Calculated properties

r2SCAN meta-GGA predicts that a neutral Zr-on-Mo antisite in ZrMo2 intermetallic [I41/amd] (24-atom simulation cell, -0.8% equibiaxial strain parallel to (001)) has a density of states N(E) averaged over approximately E_F ± 0.4 eV of 0.627 states/eV per atom.
PBE+D3(BJ) predicts that ordered MoTe0.5S1.5 [Cm] has a computed direct band gap of 1.249 eV.
HSEsol predicts that ordered In0.5Ga0.5AlO3 [Cm] has a computed bandgap energy of 4.19 eV.
r2SCAN meta-GGA gives a (010)-oriented surface of cobalt nickel silicide (CoNiSi2) [Pmc21] (slab thickness = 5.8 Å) (remark: doubtful: it includes the strain energy of another functional's geometry) an E_surf of 3.22 J/m2.
GGA-PBEsol gives a (110)-oriented surface of MnFePtCo intermetallic [P4mm] (slab thickness = 6.0 Å) a work function Φ of 4.93 eV.
PET-OMat-S+D3(BJ) (machine-learned potential) predicts that the (10-10) ordered Sc0.5Al0.5N surface [R-3m] (slab thickness = 4.3 Å) has an E_surf of 3.15 J/m2.
RPBE gives L12 Ag3Au [Pm-3m] a formation energy from the elements of -0.04 eV per atom.
GGA-PBEsol predicts that the (100) rutile CrO2 surface [P42/mnm] (slab thickness = 4.4 Å) has an E_surf of 1.10 J/m2.
GGA-PBEsol predicts that matlockite-type LaOCl has a formation energy from the elements of -3.26 eV per atom. As measured, it has a formation enthalpy of -243.8 kcal/mol, or -3.524 eV/atom (298 K).
GGA-PBEsol gives sodium silver copper chloride (Na2AgCu3Cl6) [P31m] (remark: doubtful) a reciprocal of the direction-averaged inverse hole effective mass of 1.031 m_e.
PET-MAD-S 1.6 (machine-learned potential) predicts that ordered InP0.2As0.8 [R3m] has a softest optical mode frequency at q = 0 (negative if unstable) of 31.02 cm^-1.
PBE+D3(BJ) gives a 2D sheet of ordered SnS0.75Se1.25 [Pm] (2 layers thick) a computed direct band gap of 0.826 eV.
GGA-PBE predicts that ordered Cd0.2Zn0.8S0.2Te0.8 [Imm2] has a volume per atom of 28.7 Å³/atom.
GGA-PBE predicts that the (11-20) surface of Si2GeSn [R3m] (4.1 Å film, hydrogen-capped) has an electron affinity (EA) of 2.89 eV.
PBE+D2 predicts that Ga-site Si in scandium gallium nitride (Sc2GaN3) [P-3m1] (1 of 4 replaced) (remark: doubtful: it includes the strain energy of another functional's geometry) has a substitutional energy of -0.26 eV.
MACE-MPA-0 (machine-learned potential) gives ReCoSi2 [P21] a formation energy from the elements of -0.40 eV per atom.
DFT-LDA predicts that Ni3In2Bi2 [C2/m] has a computed bandgap energy of 0.00 eV.
rev-vdW-DF2 predicts that a 2D sheet of ordered W0.5Mo0.5O3 [Pm] (2 layers thick) (remark: doubtful) has an electron affinity (EA) of 7.21 eV.
GGA-PBEsol predicts that titanium niobium silicide (TiNbSi4) [Amm2] has a lattice parameter a of 3.576 Å, a b lattice parameter of 3.523 Å, a c of 13.58 Å, a mass density of 4.913 g/cm³, a mean nearest-neighbour (NN) spacing of 2.501 Å and a closest atom–atom distance of 2.409 Å.
SCAN predicts that a film with its surfaces parallel to the (110) planes of lithium silver germanide (LiAg2Ge) (approximately 9 Å thick) has a computed bandgap energy of 0.00 eV.
DFT-LDA gives ordered Sn0.5Ge0.5S0.5Se0.5 [Pmc21] a reciprocal of the direction-averaged inverse hole effective mass of 0.461 m_e, a polycrystalline shear modulus in the Voigt-Reuss-Hill approximation of 26.50 GPa, an aggregate Young's modulus Y (VRH) of 65.68 GPa and a Poisson's ratio ν_H in the Hill approximation of 0.239.
GGA-PBEsol predicts that a (11-20)-oriented surface of sodium bismuth selenide (NaBiSe2) [R3m] (slab thickness = 7.4 Å) has an E_surf of 0.19 J/m2.
GGA-PBEsol gives Bi-site Ge (site 2 of 2) in nickel bismuth titanium sulfide (NiBi2TiS6) [R3] (1 of 8 replaced) (remark: not the ground state) a lattice parameter a of 6.510 Å, a c of 16.40 Å, an average bond length at the dopant site (6 nearest neighbors) of 2.578 Å and a ΔV/V (per-atom volumes) of -1.403 %.
PBEsol+D3 predicts that SiGe2N4 [P21/m] (remark: doubtful: it includes the strain energy of another functional's geometry) has a formation energy from the elements of -0.53 eV per atom.
r2SCAN meta-GGA gives the (100) surface of AlWMo [I4mm] (8.1 Å film) a mean nearest-neighbour (NN) spacing of 2.615 Å, a z_max − z_min of the slab's atomic positions of 6.560 Å and a closest atom–atom distance of 2.529 Å.
GGA-PBEsol predicts that a (010)-oriented surface of hafnium molybdenum silicide (HfMoSi) [Pnma] (slab thickness = 5.2 Å) has a density of states N(E) averaged over approximately E_F ± 0.2 eV of 0.933 states/eV per atom.
PET-OMat-S (machine-learned potential) predicts that tungsten molybdenum silicide (W2MoSi6) [Immm] has a volume per atom of 13.6 Å³/atom.
r2SCAN meta-GGA gives InGaTe2 [R-3m] a density of states N(E) averaged over approximately E_F ± 0.2 eV of 0.410 states/eV per atom and an average electron speed at the Fermi level of 9.325 10⁵ m/s.
HSE06@PBE predicts that ordered Cd0.5Mg0.25Zn0.25Te [I-4] has a computed bandgap energy of 1.81 eV.
HSE06@PBE gives a 2D sheet of ordered Hf0.25Zr0.75Se2 [P-3m1] (2 layers thick) an electron affinity (EA) of 4.81 eV.
PBE0@PBE predicts that a 2D sheet of ordered GeSe0.5Te0.5 [P21/m] (2 layers thick) (remark: doubtful: the cells may differ in a second way, such as a distortion that only some of them made, so their differences needn't come from the stated change) has an ionisation energy of 4.65 eV.
rev-vdW-DF2 predicts that a 2D sheet of BN [P-6m2] (1L) has a formation energy from the elements of -1.30 eV per atom.